DFT results

1. 4H-SiC in P63mc, Si on C's site next to a vacancy of C, 4H polytype, charge -1, spin 1/2, on the quasi-cubic site of C and the quasi-cubic site of C, about C1 symmetry, nucleus: Si with 3 C at 1.90 to 1.96 Å, 2.89 Å from the atom with the most spin: r²SCAN on HSE06 geometries (remark: the isotropic part lacks core polarization) isotropic ²⁹Si hyperfine coupling a -304 MHz, axial ²⁹Si hyperfine coupling b (A∥ = a + 2b) -21.7 MHz